Ba$_2$YAg$_5$S$_6$ (C2/m, no. 12)
functional: r2SCAN with spin–orbit coupling
spin splitting ΔE$_{VB}$: 0.00 meV
α (VB spin splitting): 0.00 eV Å
conduction-band spin splitting Δ$_c$: 0.00 meV
SOC-induced spin-splitting parameter α (conduction band): 0.00 eV Å